When antiperovskite BiCa$_3$N is calculated with r²SCAN, the isotropic average of the static dielectric tensor is 23.8, the average polar optical phonon energy ħω_po is 38 meV and the mean phonon frequency is 24 meV.
We ran r²SCAN on NaCl-type CdS and found that its isotropic average of the static dielectric tensor is 28.5, its average polar optical phonon energy ħω_po is 33 meV and its mean phonon frequency is 18 meV. Measurements on CdS (P63mc) find a static permittivity of 9.53 (compressional-mode transducer orientation).
When Zn$_4$Se$_3$S (P-43m) is calculated with r²SCAN, the isotropic average of the static dielectric tensor is 9.3, the average polar optical phonon energy ħω_po is 33 meV and the mean phonon frequency is 21 meV.
When MgCa$_2$BaSi$_2$O$_8$ (P-3) is calculated with r²SCAN, the isotropic average of the static dielectric tensor is 12.4, the average polar optical phonon energy ħω_po is 58 meV and the mean phonon frequency is 51 meV.